With DFT (PBEsol), we obtain for AgGaSe2O8 (space group C2/m) (remark: without LO-TO splitting) a highest Γ-point phonon frequency of 915 cm⁻¹.

With PET-OMat-S (machine-learned potential), we obtain for NbRuIrCo (space group Pmmm, No. 47) (remark: without LO-TO splitting) a highest Γ-point phonon frequency of 203 cm⁻¹.

Calculations on rutile GeO2 (space group P42/mnm, No. 136) (+1% axial strain in the [110] direction) with DFT (r2SCAN) (remark: without LO-TO splitting) yield a highest Γ-point phonon frequency of 845 cm⁻¹. When unstrained GeO2 (rutile, P42/mnm) is measured, the highest zone-centre phonon is 870 cm⁻¹ (single crystal, B2g, Raman).

With DFT (PBEsol), we obtain for γ-CuTi-type TiAg (remark: without LO-TO splitting) a highest Γ-point phonon frequency of 301 cm⁻¹.

With DFT (PBEsol), we obtain for NiPbF6 (space group R-3, No. 148) (remark: without LO-TO splitting) a highest Γ-point phonon frequency of 452 cm⁻¹.

With PET-OMAD-S (machine-learned potential), we obtain for ordered HgCuAs0.75P0.25 (space group I4mm, No. 107) (remark: without LO-TO splitting) a highest Γ-point phonon frequency of 284 cm⁻¹.

Calculations on SrGeBr6 (space group Fm-3m, No. 225) with hybrid DFT (HSE06) (remark: without LO-TO splitting) yield a highest Γ-point phonon frequency of 208 cm⁻¹.

With LC-ωPBE, we obtain for Ag2ZnSnS4 (space group I-4, No. 82) (under an applied pressure of 2 GPa) (remark: without LO-TO splitting) a highest Γ-point phonon frequency of 395 cm⁻¹.

Calculations on CaPdGeSi2 (space group I4mm) with DFT (r2SCAN) (remark: without LO-TO splitting) yield a highest Γ-point phonon frequency of 323 cm⁻¹.

With DFT (LDA), we obtain for SrAuBi (space group P63/mmc, No. 194) (remark: without LO-TO splitting) a highest Γ-point phonon frequency of 136 cm⁻¹.

With WC, we obtain for ZrMnCoGe (space group F-43m, No. 216) (remark: without LO-TO splitting) a highest Γ-point phonon frequency of 247 cm⁻¹.

With DFT (PBEsol), we obtain for Sc2HfO5 (space group C2/c, No. 15) (remark: without LO-TO splitting) a highest Γ-point phonon frequency of 735 cm⁻¹.